[PBEsol ΔSCF on r2SCAN+rVV10 geometries] AlN(0001) with 0.75 F per top-layer Al atom, surface Al atom (bonded to 3 N, and to Cl of the adsorbate; 1.7 Å below the adsorbate-free surface's top heavy atom) beside intact adsorbed HCl, coverage 1.00 per nm² (remark: its lab check passed, but had no case like this; the slab has an unscreened polarization field; the slab's own field lowers the top's lines by roughly 0.55 eV against the substrate's; at best metastable, as a reacted form is lower; a bond of the surface opens): XPS chemical shift of Al 2p3/2 from the substrate component = 0.40 eV
[r2SCAN meta-GGA] AlOs (Pm-3m), I_i, I takes a site of Al and pushes that atom out, under 1 bar of I2, if no compound forms (remark: not checked against measurements; the lowest interstitial has a host atom off its site, which may take a high barrier to reach; the small cell strains the interstitial, raising its energy): log10 of the equilibrium concentration of dissolved I in atoms per host atom at 100 °C = -145.6, log10 of the equilibrium concentration of dissolved I in atoms per host atom at 400 °C = -82.7, log10 of the equilibrium concentration of dissolved I in atoms per host atom at 800 °C = -53.5
[ωB97M-V/C-PCM//B3LYP-D4] Si-N bond breaking in silicon nitride (modeled by the cluster Si(NH2)2(OH)-NHSiH3) by an aqueous HF/HOAc etchant, 3 further explicit waters, etchant at 1 mol/L, its parts already together, an alternative to the lowest path found, associative path (remark: this method missed its lab check; ωB97M-V's Si-N barriers are far below those from measured etch rates): ΔG‡(25 °C, largest rise from reactants or any earlier minimum) = 59.6 kJ/mol
[r2SCAN ΔSCF on r2SCAN+rVV10 geometries] hydroxylated wurtzite ZnO(0001) (5.6 bridging OH/nm²), surface Zn atom (bonded to H and 3 O; 1.1 Å below the adsorbate-free surface's top heavy atom) beside reacted SiH3(NiPr2) (split into C6H16NSi (on O) and H (on Zn)), coverage 0.92 per nm² (remark: its lab check passed, but had no case like this; the slab has an unscreened polarization field; the slab's own field lowers the top's lines by roughly 0.2 eV against the substrate's; its calibration, in a metal, may not carry over; other products may be lower): BE(Zn 2p3/2) relative to E_vac of the surface prior to adsorption (single-line experimental calibration) = 1024.06 eV
[ωB97M-V/SMD//B3LYP-D4] second intermediate in the aqueous cleavage of the B-O bond of BF2-OSi(OH)3 (a cluster model of borosilicate glass) by HO2⁻ (keeping its O-O bond), 3 further explicit waters, etchant at 1 mol/L, associative path; at this point: adduct: Wiberg bond index of the B–O bond to the leaving group = 0.63, IAO charge on the central B atom = 1.03 e, net atomic charge of the leaving O from IAO population analysis = -0.77 e
[r2SCAN meta-GGA] Nb (Im-3m), Li_i (remark: not checked against measurements): Li defect formation energy (reference: elemental bulk Li) = 3.34 eV
[r2SCAN+rVV10] hydroxylated α-Al2O3(0001) surface with 15.3 bridging OH groups per nm², surface Al atom (bonded to 5 O; 1.4 Å below the adsorbate-free surface's top heavy atom) beside intact adsorbed WOCl4, coverage 0.73 per nm² (remark: a bond of the surface opens): shortest Al–O bond length = 1.78 Å, d_max(Al–O) = 1.91 Å
[RPBE//rev-vdW-DF2] SiHCl3* → SiCl3* + H* elementary reaction on Si-terminated CoSi2 ((111) facet) with 4.0 cyclopentadienyl groups per nm² preadsorbed, 1.49 nm² cell (remark: the layer has a lower arrangement that the search missed; the barrier may be too low, as DFT didn't follow the whole path): ETS − E(gas-phase reactant) = 2.43 eV
[HISS] As dangling bond (back-bonds to one As, one Ga and one In) near Al2O3 on In0.5Ga0.5As(001) with an As-terminated surface, 1.4 Å into the In0.5Ga0.5As from interface 2, the lower As-terminated (001) face of In0.5Ga0.5As against Al2O3, total charge 0, reaction: As-H + H′2 → As-H′ + HH′ (remark: one path at one site in one model; an end point may not be fully relaxed; the path dips below its start; not checked against measurements): energy of the initial state with respect to a lone neutral passivated site and a free H2 molecule = 0.16 eV
[r2SCAN+rVV10] Si(110), with one H on each top Si atom, etch step (*Si)(*SiH)2SiF + HF(g) + NH3(g) → (*SiH)2SiF2 + *SiH + NH3(g) (HF breaking the Si-Si back bond, with NH3 as the proton's relay), 1.25 nm² cell (remark: its k-points omit Γ, so the gap may be too wide): position of the slab's highest filled level prior to reaction, with the vacuum level set to zero = -5.45 eV, slab LUMO energy vs. vacuum before the reaction step = -3.37 eV, vacuum-aligned highest occupied level of the product slab, free of gaseous products = -5.69 eV, lowest unoccupied energy level of the slab relative to vacuum after the reaction step and removal of any gaseous product = -3.58 eV
[DD-PBE0 on HSE06 geometries] 4H-SiC, Mg_Si–B_Si center, 4H polytype, charge +1, spin 1, on the quasi-cubic site of Si and the quasi-cubic site of Si, about C1 symmetry, nucleus: Si with 4 C at 1.87 to 1.90 Å, 1.87 Å from the atom with the most spin: Voronoi spin population of the atom = 0.009 electrons
[r2SCAN ΔSCF] amorphous oxide of In and Ga in the atomic ratio 2:1, metal with a share of the trapped electrons at an O vacancy (charge 0) (remark: not checked against measurements; a learned potential made the glass; some sites may ionize in a larger cell; some sites aren't minima in HSE06; some sites include a lasting rearrangement of the glass): In 3d core-level shift (CLS) averaged over 40 In sites and referenced to the mean In binding energy in the defect-free film = -0.33 eV, minimum In 3d core-level binding-energy shift over 40 In sites (relative to the In mean in the defect-free film) = -0.84 eV, In 3d core-level binding energy shift relative to the In average in the defect-free film (maximum over 40 sites where the atom is In) = 0.08 eV, 1σ spread of the In 3d core-level binding-energy shift over 40 sites where that atom is In = 0.25 eV, In 3d XPS binding-energy shift from the element's average in the defect-free film (mean over the 5 sites 3-fold coordinated by O) = -0.26 eV, In 3d XPS binding-energy shift from the element's average in the defect-free film (mean over the 16 sites 4-fold coordinated by O) = -0.36 eV